Crystal  Symmetry  Case  Theory  Remark  Result
La2Pd5Au5  P-3m1  neutral missing La atom, 36-atom supercell, elemental reference states  DFT-PBE  -  defect formation enthalpy ΔH_f 4.28 eV
1T-PtSe2  -  2D slab, 1-layer  PBE+D3(BJ)  -  cleavage energy E_cl 0.66 J m-2
TiTaNbMo3  Cmm2  -  r²SCAN+rVV10  -  density of states within about 0.2 eV of the Fermi energy 0.855 states/eV per atom
FeCoPd2 (110) surface  Pmmm  film thickness 8.8 Å  DFT-PBE  -  WF 4.83 eV
CoIrNi2Si8  R-3m  -  DFT-r2SCAN  -  density of states within about 0.4 eV of the Fermi energy 0.181 states/eV per atom; G_VRH 72.30 GPa; isotropic Young's modulus in the Voigt–Reuss–Hill (VRH) scheme 191.0 GPa; elastic stiffness c11 284.2 GPa; elastic stiffness c12 127.1 GPa; elastic stiffness c13 112.8 GPa
TaC  -  (001) film, about 11 Å thick, with Zr for the outermost Ta  BLYP  -  density of states within about 0.2 eV of the Fermi energy 0.338 states/eV per atom
ordered AlP0.75As0.25  Amm2  -  GFN1-xTB (tight binding)  -  volume 21.4 Å3/atom
HfZrSi2O8  I-4m2  neutral H interstitial, 36-atom cell  DFT-PBE  doubtful: the moment doesn't fit the electron count, so bands are partly filled on this k-mesh  total magnetization of the cell 0.806 μB; largest atomic spin magnetic moment 0.432 μB
orthorhombic FeTe2 (010) surface  -  film thickness 6.2 Å  DFT-PBE  doubtful  WF 4.75 eV
In3Al3PAs5  Pmm2  neutral As antisite on the In site (site 2 of 3), supercell of 24 atoms  DFT-PBE  -  average displacement of first-nearest-neighbor atoms away from the defect site -0.011 Å; displacement d_max of the most displaced host atom 0.023 Å
Te8Se (100) surface  C2  film thickness 7.4 Å  HSE06@PBE  -  electron affinity (EA) 3.86 eV
Ga3AlIn2N6  P31m  -  DFT-PBEsol  -  volume 12.5 Å3/atom
LiBi  P4/mmm  Zn substituting for Li, 25% Zn  vdW-DF-C09  -  density of states within about 0.4 eV of the Fermi energy 0.356 states/eV per atom
Al2O3  -  film, in (0001) orientation,, ~13 Å thick  DFT (LDA)  -  electron affinity (EA) 1.97 eV
4H-SnS2  P63mc  neutral missing S atom (site 1 of 2), S-rich limit, 24-atom supercell  PBE+D3(BJ)  -  defect formation enthalpy ΔH_f 1.85 eV
ThBiSe (001) surface  P4/nmm  film thickness 8.7 Å  MACE-MPA-0 (machine-learned potential)  -  γ_surf 0.66 J m-2